Simulation summary

ZrCp(NMe2)3 adsorbed on fluorinated monoclinic HfO2(001), with 7.6 bridging F per nm², coverage 0.95 per nm², intact by r2SCAN+rVV10 (remark: one of several forms of this termination; the surface is metastable, as it has a lower form) -> shortest bond from adsorbate Zr to surface F 2.42 Å, shortest bond from adsorbate N to surface Hf 2.23 Å, shortest bond from adsorbate Zr to surface O 2.28 Å, largest change in Zr-N bond length on adsorption 0.368 Å, largest change in Zr-C bond length on adsorption 0.061 Å, largest change in C-N bond length on adsorption 0.046 Å